When C$_{18}$H$_{15}$BrF$_3$NO (space group P1) is calculated with r2SCAN+rVV10, the energy above the convex hull is 237 meV/atom, the cohesive energy E$_c$ is 5.01 eV per atom and the density ρ is 1.68 g/cm3.
When C$_{11}$H$_{10}$ClCuN$_3$O$_2$ (space group P$\bar{1}$) is calculated with r2SCAN+rVV10, the effective mass of holes at 19° to the b-axis is 7.7 m0, the m* of holes at 20° from the normal to (100) is 9.8 m0 and the hole effective mass at 4° from the c* axis is 13 m0.
We ran r2SCAN meta-GGA on Sn$_2$Ag$_4$MgSr (space group R$\bar{3}$m) and found that its worst-axis resistivity scaling figure of merit ρ$_0$ × λ is 32.8 ×10⁻¹⁶ Ω m².
When WFeMn$_2$O$_6$ (space group P1) is calculated with r2SCAN+U, the largest spin magnetic moment in an atom-centered sphere is 4.17 Bohr magnetons.
When ScPd5B (space group P4/mmm) is calculated with r2SCAN meta-GGA, the formation enthalpy is -0.55 eV per atom.
We ran r2SCAN meta-GGA on In$_3$AuRh$_2$Mg$_3$ (space group P$\bar{6}$2m) and found that its average QTAIM atomic volume of Mg is 6.0 Å^3, its average QTAIM atomic volume of Rh is 24.3 Å^3, its average QTAIM atomic volume of Au is 30.9 Å^3 and its average QTAIM atomic volume of In is 21.7 Å^3.
When Ni$_6$MgAs$_3$P (space group P$\bar{6}$m2) is calculated with r2SCAN meta-GGA, the width of the hyperbolic frequency range is 0.00 eV and the absorptive part ε$_2$ of the interband dielectric function averaged from 800 to 2500 nm is 45.
We ran r2SCAN+SOC on Zn$_2$AlSbO$_{12}$H$_{12}$ (space group P$\bar{3}$) and found that its spin-splitting energy ΔE (VB) is 0.00 meV, its valence-band linear Rashba/Dresselhaus spin-splitting coefficient is 0.00 eV Å, its spin-orbit-induced spin splitting in the conduction band is 0.00 meV and its SOC-induced spin-splitting parameter α (conduction band) is 0.00 eV Å.
We ran r2SCAN meta-GGA on Ag₂CaSiF₈ (space group #10) and found that its hole effective mass along b is 3.3 m0 and its hole effective mass at 12° from [101] is 27 m0.
We ran HSE06 hybrid DFT on FeTl$_2$CsCl$_5$ (space group I4/mcm) and found that its calculated band gap is 3.50 eV.
We ran r2SCAN+rVV10 on C$_{12}$H$_{12}$Br$_2$MnN$_4$O$_2$ (space group C2/c) and found that its calculated lowest direct bandgap is 1.44 eV.
We ran r2SCAN+rVV10 shifted to the HSE06 gap on FrLiMnS2 (space group I-4m2) and found that its n$_∞$ is 2.09, its optical permittivity ε$_{opt}$ is 4.35, its refractive index at 589 nm is 2.16, its long-wavelength refractive-index anisotropy is 0.098, its refractive-index anisotropy at 589 nm is 0.124 and its Abbe number V$_d$ is 19.